First-principles data

| crystal | space group | case | observed | functional | result |
|---|---|---|---|---|---|
| CsW6N9 | #189 | - | - | DFT-r2SCAN | incompressibility 119 GPa |
| tricobalt boride (Co3B) | #140 | - | Co3B (Pnma): density = 8.131 g/cm³ (X-ray) | DFT-r2SCAN | crystallographic density D_x 8.32 g/cm³; formation energy with respect to competing phases 77 meV atom⁻¹; cohesive energy 5.16 eV per atom; N(E_F) 0.84 per eV per atom |
| Cs2Li2Ba2MgF10 | #139 | - | - | r2SCAN+rVV10 | magnetization M 0.00 Bohr magnetons per atom |
| TiW2O6 | P21/c | no spin | - | DFT-r2SCAN | formation energy from the elements -2.46 eV per atom |